DFT results

compound  space group  theory  computed excess of the least direct gap over the band gap by DD-RSH-CAM [eV]
rock-salt barium monosulfide  No. 225  DD-RSH-CAM with spin-orbit coupling  0.08
lithium metaphosphate  No. 20  DD-RSH-CAM  0.02
zinc aluminum sulfide  No. 227  DD-RSH-CAM with spin-orbit coupling  0.00
nitrogen(IV) oxide  No. 160  DD-RSH-CAM  0.39
CdAg$_2$GeS$_4$  No. 121  DD-RSH-CAM with spin-orbit coupling  0.00
K2NaAlF6  Fm-3m  DD-RSH-CAM  0.00
CsI  Fm-3m  DD-RSH-CAM with spin-orbit coupling  0.00
Be4TeSe3  I-42m  DD-RSH-CAM with spin-orbit coupling  0.00
AgNaS  No. 63  DD-RSH-CAM with spin-orbit coupling  0.79
In2IBr  Amm2  DD-RSH-CAM with spin-orbit coupling  0.23
NaCaGaN2  P2/m  DD-RSH-CAM with spin-orbit coupling  0.11
Be$_4$CdTe$_5$  No. 82  DD-RSH-CAM with spin-orbit coupling  0.67
HfONH  No. 62  DD-RSH-CAM with spin-orbit coupling  0.13
bismuth selenide iodide  No. 156  DD-RSH-CAM with spin-orbit coupling  0.00
Cs$_2$Si$_2$S$_5$  No. 121  DD-RSH-CAM with spin-orbit coupling  0.00
AlLiNa$_2$H$_6$  No. 225  DD-RSH-CAM  0.08